Computed values

With PET-OMat-S (machine-learned potential), we obtain for ordered Mo0.5W0.5Co3 (space group No. 65) a bulk modulus of 221 GPa.
With MACE-MPA-0 (machine-learned potential), we obtain for Br2ClCs3 (space group No. 164) a bulk modulus of 11 GPa.
With PET-MAD-S 1.6+D3(BJ) (machine-learned potential), we obtain for ordered Zn0.25Hg0.75Se (space group No. 121) a bulk modulus of 53 GPa.
With PET-OMAD-S (machine-learned potential), we obtain for Al2Se2Te (space group No. 71) a bulk modulus of 47 GPa.
Calculations on Hg3Se2Te (space group No. 44) with GGA-PBEsol yield a bulk modulus of 48 GPa.
Calculations on AuPt2Zn3 (space group No. 123) with MACE-MPA-0 (machine-learned potential) yield a bulk modulus of 147 GPa.
With DFT-LDA, we obtain for InAl4P5 (space group I-4) a bulk modulus of 85 GPa.
Calculations on Co5Al4Ge (space group P4/mmm) with GGA-PBEsol yield a bulk modulus of 192 GPa.
Calculations on Li3Rh6Si2Ge (space group Immm) with HSE yield a bulk modulus of 208 GPa.
With PET-MAD-S 1.6 (machine-learned potential), we obtain for ZnCu6Si (space group P-6m2) a bulk modulus of 137 GPa.
Calculations on YCd2SbO6 (space group R3) with SevenNet-0 (machine-learned potential) yield a bulk modulus of 144 GPa.
With MACE-MPA-0 (machine-learned potential), we obtain for AlLaMgY (space group No. 216) a bulk modulus of 50 GPa.
With GGA-PBEsol, we obtain for SrScIr4 (space group F-43m) a bulk modulus of 200 GPa.
With MACE-MPA-0 (machine-learned potential), we obtain for BrSbSr2 (space group No. 123) a bulk modulus of 33 GPa.
With GGA-PBEsol, we obtain for ordered In0.8Al0.2N (space group No. 160) a bulk modulus of 145 GPa.
Calculations on Al2LaPt5 (space group No. 139) with HSE yield a bulk modulus of 168 GPa.
Calculations on Sb2ScTi2Zr (space group No. 107) with MACE-MPA-0 (machine-learned potential) yield a bulk modulus of 103 GPa.
With PET-OMat-S (machine-learned potential), we obtain for Ti4Pd3PtGe4 (space group P-43m) a bulk modulus of 137 GPa.
With GGA-PBEsol, we obtain for F6WY (space group No. 225) a bulk modulus of 93 GPa.
Calculations on Mg2TeO5 (space group Cmcm) with SevenNet-0 (machine-learned potential) yield a bulk modulus of 118 GPa.
Calculations on Au2S3SeSiSr (space group No. 1) with GGA-PBEsol yield a bulk modulus of 31 GPa.
With GAM, we obtain for AsLa2O2SbZn2 (space group No. 99) a bulk modulus of 52 GPa.
With GGA-PBEsol, we obtain for BaPtZn (space group No. 194) a bulk modulus of 60 GPa.
With HSE, we obtain for TaW3 (space group No. 71) a bulk modulus of 298 GPa.
With GGA-PBEsol, we obtain for ordered Sn1.5Ge0.5C (space group No. 44) a bulk modulus of 94 GPa.
Calculations on ZrIr2Ga (space group P4/mmm) with GGA-PBEsol yield a bulk modulus of 228 GPa.
With GGA-PBEsol, we obtain for ordered Sr0.5Ca1.5N2H (space group No. 1) a bulk modulus of 51 GPa.
Calculations on ordered CeCoSi2.5Ge0.5 (space group No. 38) with GGA-PBEsol yield a bulk modulus of 131 GPa.
Calculations on Na3Ir3SeS5 (space group Cm) with GGA-PBEsol yield a bulk modulus of 72 GPa.
Experimentally, GaP (F-43m) has a bulk modulus of 91.43 GPa. With GGA-PBEsol, we obtain for wurtzite gallium phosphide a bulk modulus of 85 GPa.
Calculations on AgAlY (space group No. 187) with PET-OMAD-S (machine-learned potential) yield a bulk modulus of 74 GPa.
With PET-OMAD-S+D3(BJ) (machine-learned potential), we obtain for AlMgRhTi (space group No. 216) a bulk modulus of 142 GPa.